First-principles data

- strontium iron gold sulfide Sr₂FeAuS₄ [P4/mmm, #123]: r2SCAN meta-GGA V/N 23 Å3/atom
- barium iron cobalt arsenide Ba₂FeCo₃As₄ [Cm, #8]: r2SCAN meta-GGA bulk modulus K 61 GPa
- chalcopyrite BeCN₂: diffusion Monte Carlo on cohesion (with LDA's fixed nodes, against r2SCAN) change in cohesive energy on going from DFT to diffusion QMC -0.08 eV/atom
- lithium magnesium arsenide Li₂MgAs₂ [R-3m, #166]: r2SCAN+rVV10, harmonic min ω_opt(Γ) (r2SCAN, < 0 if imaginary) 52 cm-1, r2SCAN frequency of the highest-lying Γ phonon before the LO-TO correction 408 cm-1, ω_min at cell-doubling q-points (r2SCAN, negative if imaginary) -36 cm-1, wavenumber of the largest imaginary mode at the r²SCAN level (written as negative, 0 if absent) -36 cm-1, highest r2SCAN phonon frequency 438 cm-1
- FeGeTe₃ [Cmc2₁, #36], spin-paired calculation: r2SCAN+rVV10 V/N 25 Å3/atom
- Na₃AcBi₂Se₄S₂ [C2/m, #12]: r2SCAN meta-GGA magnetic moment 0.0 μ_B/atom
- YPdRuO5 [P21/m]: r2SCAN meta-GGA formation energy -1.8 eV/atom
- barium tungsten indium phosphide Ba₃WInP₄ [C2/c, #15]: PET-MAD, harmonic, on a structure that the potential relaxed and DFT didn't minimum optical mode frequency at Γ from a machine-learning force field (MLFF, imaginary modes negative) 22 cm-1, ML-potential frequency of the top Gamma-point phonon excluding the LO shift 441 cm-1, lowest phonon frequency at cell-doubling wavevectors from a machine-learning potential (negative if imaginary) 12 cm-1, most negative phonon frequency (MLIP, 0 if no imaginary modes) 0 cm-1, maximum phonon frequency (machine-learning potential) 443 cm-1, ⟨ωph⟩ (ML potential) 159 cm-1
- strontium indium aluminum oxide Sr₂InAlO₅ [P2₁/m, #11]: r2SCAN meta-GGA formation energy -2.8 eV/atom
- GaGeRuO₆ [P4₂nm, #102]: r2SCAN meta-GGA bulk modulus K 235 GPa
- strontium yttrium tin nitride Sr₂YSnN₃ [P-4m2, #115]: r2SCAN meta-GGA density 5.29 g/cc, decomposition energy (negative if stable) 128 meV atom⁻¹, energy of cohesion 4.56 eV/atom
- Ba4ZnScOsMoO12 [Pmmn]: r2SCAN+U+rVV10 formation energy -2.7 eV/atom
- YScHfSe5 [P21/c]: r2SCAN+rVV10 V/N 22 Å3/atom
- LiBiS2 [Pnma]: HSE06 hybrid DFT calculated smallest valence-to-conduction band separation at the same k-point 2.36 eV
- strontium zinc molybdenum nitride SrZn₂MoN₄ [P2₁2₁2₁, #19]: r2SCAN meta-GGA magnetic moment 0.0 μ_B/atom
- PNO₅ [P-1, #2]: r2SCAN+rVV10 (remark: the magnetic order is undecided) maximum magnetic moment on an individual atom 0.58 μB, net magnetization 0.07 T, energy of the lowest non-ferromagnetic order relative to the ferromagnetic state 0.0 meV per magnetic atom